Simulation summary

Crystal & Case & Theory & Remark & Initial-state part of the N 1s shift (relative to N bonded to 3 C in gaseous NEt3, after adding the adsorbate-free surface's work function) [eV] \\
\hline
O-terminated TiN(111) (1 ML of O on the sites of the next N layer, with H on one third of the O atoms) & N atom (in C6H16N, which has no bond to the surface; bonded to H and 3 C; donating an H bond to O) of reacted NEt3 (turned into C6H16N (with H from the slab, with no bond to the surface)), coverage 1.08 per nm² & r2SCAN ΔSCF on r2SCAN+rVV10 geometries & not checked against measurements; an idealized termination; other products may be lower & 3.50 \\